Simulation summary

Task: estimate the HSE06 result for Pt on Si's site next to interstitial Si in diamond cubic Si (space group Fd-3m) (remark: Pt_Si–Si_i(0) has rearranged away from the named sites).
Answer: net spin moment (charge 0) 0 μB

Q: What does HSE06 give for the Ga(Si)-P(Si) complex in quartz (SiO2) (space group P3_221)?
A: The net spin moment (charge +1) is 1 μB and the net spin moment (charge 0) is 0 μB.

Q: What does HSE06 give for Si(P) in cubic GaP?
A: The net spin moment (charge 0) is 1 μB and the net spin moment (charge -1) is 0 μB.

Task: estimate the HSE06 result for the Mg(Hf)-Ta(Hf) complex in polar orthorhombic HfO2 (space group Pca2_1) (remark: some electrons of Mg_Hf–Ta_Hf(-7) may be the host's own; Mg_Hf–Ta_Hf(-7) may not be converged).
Answer: net spin moment (charge -7) 0 μB

Task: estimate the HSE06 result for the C(Al)-Ti(Al) complex in sapphire (Al2O3) (remark: C_Al–Ti_Al(-3) has rearranged away from the named sites).
Answer: net spin moment (charge -3) 1 μB

Task: estimate the HSE06 result for the V(Hf)-H(i) complex in HfSiO4 (space group I4_1/amd) (remark: v_Hf–H_i(-5) may not be converged).
Answer: net spin moment (charge -5) 0 μB

Q: What does HSE06 give for the P(C)-O(i) complex in 4H-SiC (remark: P_C–O_i(+1) is lower with its parts further apart)?
A: The net spin moment (charge +1) is 0 μB.

Task: estimate the HSE06 result for the C(N)-H(i) complex in wurtzite AlN (remark: C_N–H_i(+4) may not be converged).
Answer: net spin moment (charge +4) 0 μB